At the RPBE ΔSCF on r²SCAN+rVV10 geometries level, a surface Ir atom (bonded to 9 Ir, and to N of the adsorbate; 0.1 Å above the adsorbate-free surface's top heavy atom) beside intact adsorbed NH3 on bare Ir(111) slab (coverage 0.98 × 10¹⁴ cm⁻²) shows a core-level Ir 4f7/2 binding energy (from the Fermi level, calibrated to one measured line) of 60.72 eV and a core-level Ir 4f7/2 binding-energy shift (relative to the substrate's own line) of -0.09 eV.